DFT results

HfC [Fm-3m], dissolved Si, rich limits set by the pure elements or spontaneous vacancies, ignoring other compounds | RPBE on r2SCAN geometries (remark: the same calculation in r2SCAN missed its lab check) | equilibrium activation energy of diffusion by C vacancies, from its most stable site (Hf-rich): 2.68 eV | equilibrium activation energy of diffusion by C vacancies, from its most stable site (C-rich): 3.80 eV
TiC [Fm-3m, #225], Pd in solid solution, rich limits set by the pure elements or spontaneous vacancies, ignoring other compounds | r2SCAN (remark: this method missed its lab check) | equilibrium activation energy of diffusion by C vacancies, from its most stable site (Ti-rich): 2.66 eV | equilibrium activation energy of diffusion by C vacancies, from its most stable site (C-rich): 4.85 eV
MoC [P-6m2], dissolved Pt, rich limits set by the pure elements or spontaneous vacancies, ignoring other compounds | PBEsol on r2SCAN geometries (remark: the same calculation in r2SCAN missed its lab check; this route is in doubt) | equilibrium activation energy of diffusion by C vacancies, from its most stable site (Mo-rich): 7.71 eV | equilibrium activation energy of diffusion by C vacancies, from its most stable site (C-rich): 9.05 eV